Calculated properties

| Formula | System | Functional | Remark | Initial-state oxygen 1s core-electron binding energy minus its mean value in the film without defects [eV] | ΔE<sub>B</sub>(O 1s, initial state) with respect to the same site in the defect-free cell [eV] |
|---|---|---|---|---|---|
| amorphous InGaZnO4 of low density (4.75 g/cm³) | O atom (bonded to 4 Zn; 2.64 Å from the defect) at an O vacancy holding one H (charge -1; as H on metal; the missing O was bonded to 2 In and 1 Zn; nearest metals In at 2.1 Å, In at 2.1 Å, Zn at 2.2 Å, Zn at 2.7 Å and Zn at 3.6 Å) | DFT-r2SCAN | not checked against measurements; a learned potential made the glass; metals trap two of the electrons, and in HSE06 such forms are almost never as stable as charge +1; without the cell's charged background, about 0.2 eV higher per unit of positive charge; with the core hole its sign may differ | -0.33 | -0.23 |